Calculated properties

single-layer SnS-type Si₂STe with upper Si/S and lower Si/Te atoms, uniform ferroelectric switching at fixed lattice constants, s = path length over every atom; r2SCAN+rVV10 (remark: not checked against measurements); polar displacement of the metals along the armchair axis at s = 2.81 Å 0.13 Å; polar displacement of the metals along the armchair axis at s = 3.22 Å 0.18 Å; polar displacement of the metals along the armchair axis at s = 3.56 Å 0.19 Å; polar displacement of the metals along the armchair axis at s = 3.92 Å 0.09 Å; polar displacement of the metals along the armchair axis at s = 4.31 Å -0.15 Å; polar displacement of the metals along the armchair axis at s = 4.85 Å -0.48 Å